First-principles data

At the rev-vdW-DF2 level, AlH(CH2CHCH2)* → Al(CH2CHCH2)* + H* on Al/Ir-terminated IrAl(110) shows a dTS(Al-H), breaking bond of 2.87 angstrom, a TS imaginary mode frequency with a frozen slab (absolute value) of 339 cm^-1, a Bader charge on the adsorbate in the transition state (net) of 0.76 e and a ZPE correction to the forward barrier of -0.05 eV.
According to rev-vdW-DF2, the reaction AlH(Me-amd)* → Al(Me-amd)* + H* on Al/Co-terminated CoAl(110) (Me-amd: N,N'-dimethylacetamidinate) has a dTS(Al-H), breaking bond of 2.35 angstrom, a TS imaginary mode frequency with a frozen slab (absolute value) of 416 cm^-1 and a Bader charge on the adsorbate in the transition state (net) of 0.75 e.
At the rev-vdW-DF2 level, the surface reaction AlH2F* → AlHF* + H* on the Al-terminated γ-TiAl(110) surface shows a dTS(Al-H), breaking bond of 2.13 angstrom, a TS imaginary mode frequency with a frozen slab (absolute value) of 388 cm^-1, a Bader charge on the adsorbate in the transition state (net) of -1.44 e and a ZPE correction to the forward barrier of -0.07 eV.
At the rev-vdW-DF2 level, AlH2Cl* → AlHCl* + H* on Al/Rh-terminated RhAl(110) (remark: an earlier saddle may be higher) shows a dTS(Al-H), breaking bond of 2.37 angstrom, a TS imaginary mode frequency with a frozen slab (absolute value) of 292 cm^-1, a Bader charge on the adsorbate in the transition state (net) of 0.68 e and a ZPE correction to the forward barrier of -0.03 eV.
According to rev-vdW-DF2, the reaction AlHF2* → AlF2* + H* on Al-terminated Al3Ti(110) has a dTS(Al-H), breaking bond of 1.92 angstrom, a TS imaginary mode frequency with a frozen slab (absolute value) of 283 cm^-1, a Bader charge on the adsorbate in the transition state (net) of -1.07 e and a ZPE correction to the forward barrier of -0.05 eV.
At the rev-vdW-DF2 level, *AlH(CH3)2Cl → *Al(CH3)2Cl + *H on theta-CuAl2(001) (Al-terminated) shows a dTS(Al-H), breaking bond of 3.71 angstrom, a TS imaginary mode frequency with a frozen slab (absolute value) of 397 cm^-1, a Bader charge on the adsorbate in the transition state (net) of -1.12 e and a ZPE correction to the forward barrier of -0.05 eV.